Computed values

Task: estimate the r2SCAN result for hexagonal Np1 O9 Rb2 Si3 (P6_3/m).
Answer: formation enthalpy -3.0 eV per atom

Task: estimate the r2SCAN result for Nb2VMn5B2 (P4/mbm).
Answer: formation enthalpy -0.3 eV per atom

Q: What does r2SCAN give for tetragonal In3 Mg1 Y4 (I4/mmm)?
A: The formation enthalpy is -0.5 eV per atom.

Q: What does r2SCAN give for tetragonal Ag1 Au3 Y2 Zn4 (P-4m2)?
A: The formation enthalpy is -0.5 eV per atom.

Task: estimate the r2SCAN result for KPuIrO6 (C2/m).
Answer: formation enthalpy -1.8 eV per atom

Q: What does r2SCAN+rVV10 give for orthorhombic Ag2 Ra1 S4 Sn1 (I222)?
A: The formation enthalpy is -0.9 eV per atom.

Task: estimate the r2SCAN result for tetragonal La4 S7 (I-42m).
Answer: formation enthalpy -2.2 eV per atom

Task: estimate the r2SCAN result for orthorhombic Ag1 Ca1 Ni1 (Imma).
Answer: formation enthalpy -0.1 eV per atom

Q: What does r2SCAN give for Li2Ba3NpO6 (C2/m)?
A: The formation enthalpy is -2.7 eV per atom.

Q: What does r2SCAN+rVV10 give for monoclinic Na2 Rb3 S6 U1 (C2/m)?
A: The formation enthalpy is -1.3 eV per atom.

Task: estimate the r2SCAN+U result for LaFe12O19 (Cmcm).
Answer: formation enthalpy -1.8 eV per atom

Task: estimate the r2SCAN+rVV10 result for orthorhombic At1 Ca3 Cl5 (Cmmm).
Answer: formation enthalpy -2.6 eV per atom